Simulation summary

* B-substituted Ge dangling-bond site (two Ge and one O back-bonds) near the HfO2/Ge(001) interface, d = 0.3 Å into Ge, interface 2: lower Ge(001)/HfO2: HISS (remark: one site in one model; one charge is only metastable; the same calculation in HSE06 missed its lab check) (0/-1) charge transition level above the Ge VBM 2.86 eV, (0/-2) charge transition level above the Ge VBM 2.07 eV, (-1/-2) charge transition level above the Ge VBM 1.29 eV